Zr$_{3}$TiSe$_{2}$Te$_{6}$ [P2/m, no. 10] by r²SCAN+rVV10 => density of states within about 0.4 eV of the Fermi energy 0.297 states/eV per atom
Mn$_{3}$B [I-42m, no. 121] by SOGGA => density of states within about 0.4 eV of the Fermi energy 1.165 states/eV per atom
Pt$_{5}$SSe$_{4}$Te$_{5}$ [P3m1, no. 156] by r²SCAN => density of states within about 0.4 eV of the Fermi energy 0.346 states/eV per atom
C$_{20}$H$_{20}$F$_{6}$O$_{4}$PS$_{12}$ [P-1, no. 2] by r²SCAN => density of states within about 0.4 eV of the Fermi energy 0.068 states/eV per atom
Pd$_{3}$Bi$_{2}$Se$_{2}$ [C2/m, no. 12], +1.5% uniaxial strain along [001] by r²SCAN => density of states within about 0.4 eV of the Fermi energy 0.308 states/eV per atom, E(ε) − E(0) 0.822 meV/atom, tension-positive uniaxial stress 0.765 GPa
Sc$_{2}$Pd$_{2}$Ge$_{3}$ [Cmcm, no. 63] by PBEsol => density of states within about 0.4 eV of the Fermi energy 0.456 states/eV per atom
Mn$_{2}$Ru$_{3}$Zn [P-3m1, no. 164] by PBEsol => density of states within about 0.4 eV of the Fermi energy 0.864 states/eV per atom, DOS spin polarization near E$_{F}$ 45.48 %, largest local spin magnetic moment μ$_{spin}$ 2.587 μB
Mn$_{2}$PdAl$_{3}$ [P4/mmm, no. 123], spins alternating (100) planes by r²SCAN => density of states within about 0.4 eV of the Fermi energy 0.420 states/eV per atom, largest local spin magnetic moment μ$_{spin}$ 2.654 μB